[r2SCAN meta-GGA] Al diffusion along the Σ13 (510)[001] symmetric tilt grain boundary in bcc Mo (remark: this method missed its lab check): relative stability of substitutional Al (energy above the lowest-energy Al state there) = 0.00 eV, excess energy of the Al_Mo–V_Mo defect complex over the most favorable Al state there = 1.16 eV, energy of the Al interstitial/interstitialcy relative to the lowest-energy Al configuration there = 0.78 eV
[RPBE] aluminum grain boundary diffusion in fcc copper at the Σ9 (114)[1-10] symmetric tilt GB (remark: the same calculation in r2SCAN missed its lab check): relative stability of substitutional Al (energy above the lowest-energy Al state there) = 0.00 eV, excess energy of the Al_Cu–V_Cu defect complex over the most favorable Al state there = 0.73 eV, energy of the Al interstitial/interstitialcy relative to the lowest-energy Al configuration there = 1.54 eV